According to PBE0-D3(BJ)/SMD//B3LYP-D4, the process HF + GaCl2(NH2)(H2O) → NH3 + GaFCl2(H2O) in the aqueous phase (undissociated solutes at 1 mol L⁻¹ in pure water, no explicit solvent molecules) (remark: checked against only a few measurements; the continuum hydrates HF too weakly) has a reaction free energy at 25 °C of 20.6 kJ/mol.
According to ωB97M-V/SMD//B3LYP-D4, the aqueous reaction H2O + Zn(OH)(OZn(OH)(H2O)2)(H2O)2 → Zn(OH)2(H2O)2 + Zn(OH)2(H2O)2 (undissociated solutes at 1 mol L⁻¹ in pure water, no explicit solvent molecules) (remark: checked against only a few measurements) has a reaction free energy at 25 °C of 50.4 kJ/mol and an electronic reaction energy ΔE of 92.9 kJ/mol.